DFT results

amorphous In2O3, reaction In-O + CH3OH → In-OCH3 + H-O of one molecule with one In-O bond, at one 2.05 Å bond picked as typical, with the attacked In bonded to 6 O, and the leaving O to 3 In at angles of 102° and 130° to the bond, in the product by r²SCAN+rVV10 (remark: a learned potential made the glass; other bonds change too; the molecule falls apart with no barrier; the attacked bond doesn't fully break) → Bader charge on the attacked In atom 1.94 e, net atomic charge of the leaving O from Bader analysis -1.29 e, QTAIM charge of the molecule's O atom -1.21 e, Bader charge q(H) of the transferred atom 0.64 e
amorphous InGaZnO4, reaction In-O + NH3 → In-NH2 + H-O of one molecule with one In-O bond, at one 2.14 Å bond picked as typical, with the attacked In bonded to 6 O, and the leaving O to 1 Ga and 2 In at angles of 120° and 131° to the bond, with the molecule beside it, before it reacts by r²SCAN+rVV10 (remark: a learned potential made the glass; other bonds change too) → Bader charge on the attacked In atom 1.94 e, net atomic charge of the leaving O from Bader analysis -1.29 e, QTAIM charge of the molecule's N atom -1.33 e, Bader charge q(H) of the transferred atom 0.43 e